Simulation summary

According to r²SCAN, Ga2CO (P-4m2) (remark: without LO-TO splitting) has a top zone-centre optical mode of 732 cm-1. At the r²SCAN level, RuIrPbO6 (P312) (P = 8 GPa) (remark: without LO-TO splitting) shows a top zone-centre optical mode of 641 cm-1. According to PBEsol, Ca3Zn2Ga (P4/mmm) (ε_biax = -0.5% in the (100) plane) (remark: without LO-TO splitting) has a top zone-centre optical mode of 180 cm-1. At the r²SCAN level, ZnSc2In (Pmmm) (remark: without LO-TO splitting) shows a top zone-centre optical mode of 228 cm-1. At the r²SCAN level, δ′-NbN (+1.5% axial strain along [1-100] at fixed cross-section) (remark: without LO-TO splitting) shows a top zone-centre optical mode of 651 cm-1. According to SevenNet-l3i5+D3(BJ) (machine-learned potential), Bi4As2Se3 (P-3m1) (uniaxial strain ε = -2% along [1-100]) (remark: without LO-TO splitting) has a top zone-centre optical mode of 186 cm-1. At the PBEsol level, Hf2TiGeC4 (P3m1) (remark: without LO-TO splitting) shows a top zone-centre optical mode of 745 cm-1. According to r²SCAN, NaRa2O6Br (Fm-3m) (-1.5% equibiaxial strain in (001), other strain components zero) (remark: without LO-TO splitting) has a top zone-centre optical mode of 640 cm-1. At the PBEsol level, TiGe (Pnma) (on the lattice of ZrGe) (remark: without LO-TO splitting) shows a top zone-centre optical mode of 227 cm-1. At the PBEsol level, Al2Tl2TeSe3 (P3m1) (remark: without LO-TO splitting) shows a top zone-centre optical mode of 339 cm-1. At the PBEsol level, GaAl2BN4 (I-4) (at 2 GPa) (remark: without LO-TO splitting) shows a top zone-centre optical mode of 795 cm-1. According to PET-OMat-S (machine-learned potential), RuGe (Pm-3m) (remark: without LO-TO splitting) has a top zone-centre optical mode of 157 cm-1. According to r²SCAN, YHOSe (P21/m) (ε_biax = -4.5% in the (001) plane) (remark: without LO-TO splitting) has a top zone-centre optical mode of 3656 cm-1. At the r²SCAN level, Rh5Ge3 (Cmmm) (remark: without LO-TO splitting) shows a top zone-centre optical mode of 300 cm-1. According to MACE-MPA-0+D3(BJ) (machine-learned potential), C5N4 (R3c) (remark: without LO-TO splitting) has a top zone-centre optical mode of 2288 cm-1. According to PBEsol, MgCd2HgTe4 (P-42m) (remark: without LO-TO splitting) has a top zone-centre optical mode of 246 cm-1.